* alpha-cristobalite SiO2 (101) surface carrying 4.9 × 10¹⁴ single silanols/cm², band of the bend of OH bonded to Si (mixed with the Si-O stretch of OH bonded to Si; motion of the slab's own bonds; the higher in wavenumber of 2 such; 4 modes per cell) at the reacting site before the step O-SiMe3* + WF6 → O-WF5* + SiMe3F (earlier: SiMe3(NMe2) binds at O-H and loses NMe2 as HNMe2), A_cell = 1.6 nm²: DFT-PBEsol (remark: not checked against measurements) per-cell infrared absorption intensity for light polarized normal to the surface 47 km/mol